Computed values

Calculations on PbSiGe2 in Pmm2 (+1.5% biaxial strain in the (001) plane, other dimensions held) with LAK yield a density of states within about 0.2 eV of the Fermi level of 0.049 states/eV per atom. With DFT-PBEsol, we obtain for WTi2IrO8 in Cmm2 (+1.5% uniaxial strain along [001]) a density of states within about 0.4 eV of the Fermi level of 0.231 states/eV per atom, an energy relative to the unstrained cell of 1.749 meV/atom and a uniaxial stress, positive in tension of 3.570 GPa.